First-principles data

Within r2SCAN+rVV10, the reaction O-H* + SiHMe(OEt)2 → O-SiHMe(OEt)* + EtOH (first ligand exchange) on hydroxylated α-cristobalite SiO2(101) (single silanols, 4.9 OH/nm²) (cell area 1.63 nm²) is found to have a post-reaction bond distance R(Si-O) of the newly formed bond of 1.62 Å. The etch step (*GeH)(*Si)2Si(OH) + H2O(g) → (*GeH)(*Si)Si(OH)2 + *SiH (H2O breaking the Si-Si back bond) on mixed OH/H termination of Si0.5Ge0.5(100), with OH on the dimer Si and H on the dimer Ge, on alternate sides of the row (site Si initially bonded to O (1.66 Å), Si (2.35 Å), Si (2.37 Å) and Ge (2.47 Å), 1.22 nm² cell) was studied in r2SCAN+rVV10 (remark: one random arrangement of the alloy), where its equilibrium length of the newly formed Si-O bond in the optimized product structure equals 1.65 Å and its equilibrium length of the newly formed Si-H bond in the optimized product structure equals 1.49 Å. Within r2SCAN+rVV10, the etch step (*Si)3SiCl + H2O(g) → (*Si)3Si(OH) + HCl(g) (H2O replacing Cl) on chlorine-terminated silicon (111) with one Si-Cl bond per top-layer atom (cell area 1.15 nm²) is found to have a Si–O distance of the newly created bond at the product geometry of 1.64 Å. The reaction O-H* + SiH3(NiPr2) → O-SiH3* + HNiPr2 (first ligand exchange) on hydroxylated anatase TiO2(001), with 4.7 terminal OH per nm² (1.28 nm² cell) was studied in r2SCAN+rVV10, where its Si-O internuclear distance across the new bond in the optimized product structure equals 1.66 Å.